Simulation summary

crystal; space group; system; functional; remark; result; experimental value
titanium ruthenium palladium silicide (TiRuPd2Si8); Cmmm, no. 65; at 12 GPa; PBEsol; -; mean density of states in a window of roughly ±0.4 eV centred on E_F 0.338 states/eV per atom; -
zirconium molybdenum rhenium sulfide (ZrMo2ReS8); P3m1, no. 156; -; PBE+D3(BJ); doubtful; "mean density of states in a window of roughly ±0.4 eV centred on E_F 0.282 states/eV per atom; spin polarisation in the vicinity of the Fermi level 16.26 %"; -
Ta2Nb5VN8; P3m1; at 12 GPa; revPBE; -; mean density of states in a window of roughly ±0.4 eV centred on E_F 0.367 states/eV per atom; -
Sc3B5N8; P3m1, no. 156; -; PBE+D3(BJ); -; mean density of states in a window of roughly ±0.4 eV centred on E_F 0.307 states/eV per atom; -
Bi-II; -; -; r2SCAN; -; mean density of states in a window of roughly ±0.4 eV centred on E_F 0.539 states/eV per atom; -
titanium vanadium niobium oxide (TiV2NbO8); Cmmm, no. 65; +1.2% biaxial strain in the (100) plane; r2SCAN; -; "mean density of states in a window of roughly ±0.4 eV centred on E_F 0.310 states/eV per atom; spin polarisation in the vicinity of the Fermi level 99.48 %; max. atomic spin moment m_s 1.157 μB; strain energy 5.589 meV/atom; average in-plane stress (tensile positive) 6.858 GPa"; -
MoSeTe; P21/m, no. 11; -; LDA; -; mean density of states in a window of roughly ±0.4 eV centred on E_F 0.366 states/eV per atom; -
Hf6CN5; P-3m1, no. 164; -1% uniaxial strain along [1-100]; r2SCAN+rVV10; -; mean density of states in a window of roughly ±0.4 eV centred on E_F 0.262 states/eV per atom; -
La3Ti2RuO9; P4/mmm; at 16 GPa; r2SCAN; -; mean density of states in a window of roughly ±0.4 eV centred on E_F 0.313 states/eV per atom; -
Pt10In2CTe; Pmmm; -; PBE; -; mean density of states in a window of roughly ±0.4 eV centred on E_F 0.362 states/eV per atom; -
iron telluride (FeTe); Cmcm, no. 63; -; TPSS; -; "mean density of states in a window of roughly ±0.4 eV centred on E_F 1.019 states/eV per atom; max. atomic spin moment m_s 0.895 μB"; FeTe (P4/nmm): ordered moment 2 μB (for Fe, approximate value, slight excess Fe, neutron diffraction)
V3Cu2S6Te; P-62m, no. 189; -; r2SCAN; -; mean density of states in a window of roughly ±0.4 eV centred on E_F 0.468 states/eV per atom; -
Zr6CN5; C2/m; on the lattice of Ti6CN5; PBEsol; -; mean density of states in a window of roughly ±0.4 eV centred on E_F 0.222 states/eV per atom; -
gold copper antimonide (Au3Cu5Sb8); P-3m1, no. 164; +2% biaxial strain in the (0001) plane; PBEsol; -; "mean density of states in a window of roughly ±0.4 eV centred on E_F 0.429 states/eV per atom; strain energy 7.215 meV/atom; average in-plane stress (tensile positive) 3.014 GPa"; -
Ti-Mo-Al compound Ti3MoAl8; Imm2, no. 44; -3% biaxial strain in the (001) plane; r2SCAN; -; "mean density of states in a window of roughly ±0.4 eV centred on E_F 0.465 states/eV per atom; strain energy 23.20 meV/atom; average in-plane stress (tensile positive) -8.290 GPa"; -
Ru2Pt2GeSi; R3m, no. 160; -; r2SCAN+rVV10; -; mean density of states in a window of roughly ±0.4 eV centred on E_F 0.686 states/eV per atom; -